Simulation summary

Calculations on GaNaO2 in No. 166 (+3% biaxial strain in the (0001) plane) with r2SCAN+rVV10 yield a calculated minimum direct band gap of 3.727 eV.

Calculations on SnGeSi6 in No. 25 with GFN1-xTB (tight binding) yield a volume per atom of 23.3 Å3/atom.

Calculations on Bi2In2Se5 in No. 164 with LDA yield an elastic modulus C44 of 28.50 GPa and a ν_VRH of 0.309.

Calculations on PtFe2 in No. 65 (on the lattice of Fe2Co) with vdW-DF2 yield a near-Fermi-level density of states (DOS, window half-width ≈ 0.2 eV) of 1.187 states/eV per atom, a degree of spin polarisation around E_F of -31.20 % and a maximum spin magnetic moment on a single atom of 2.554 μB.

With PBEsol, we obtain for K4SSe in No. 123 an elastic modulus C33 of 33.66 GPa, an elastic modulus C44 of 8.39 GPa, a ν_VRH of 0.285, a polycrystalline longitudinal elastic wave velocity v_l of 3.835 km/s, a polycrystalline shear wave velocity of 2.102 km/s and a Debye temperature Θ_D from the average sound velocity of 213.5 K.

Calculations on ZrHfSbP in No. 160 with PET-OMat-S (machine-learned potential) yield a frequency of the lowest Γ-point optical mode (negative values denote imaginary frequencies) of 127.1 cm-1.

Calculations on Zr4RuCu in P4/mmm with SevenNet-0 (machine-learned potential) yield a volume per atom of 19.7 Å3/atom.

Calculations on SrCaMgAsBi in Cmc21 with LDA yield a calculated minimum direct band gap of 0.868 eV.